DFT results

crystal; space group; system; method; remark; result
PbZrO3; Pbam; K on Pb's site, on the 4h site with 8 O neighbours at a mean 2.73 Å; DFT-r2SCAN; -; "Bader charge of the K atom (defect charge +1) 0.84 e; Bader charge of the K atom (defect charge -1) 0.83 e"
ferroelectric LiNbO3; R3c, rhombohedral; substitutional K on the Li site; DFT-r2SCAN; this charge state isn't settled; Bader charge of the K atom (defect charge -1) 0.78 e
zinc-blende GaP; F-43m; interstitial K; DFT-r2SCAN; -; Bader charge of the K atom (defect charge +1) 0.59 e